With DFT-r2SCAN, we obtain for interstitial O at the interfaces of SiO2 with both polar surfaces of 4H-SiC (7.2 Å into the 4H-SiC from interface 1 (4H-SiC Si face (0001) against SiO2), q=+2 bonding 1 C + 2 Si, q=-2 bonding 4 Si) (remark: one site in one model; one charge is only metastable; the same calculation in HSE06 missed its lab check) a 0/-1 trap level above the valence band edge of 4H-SiC of 3.52 eV.